CuO2Pd in P4_2/mmc; r2SCAN+U+rVV10; energy of formation -0.7 eV/atom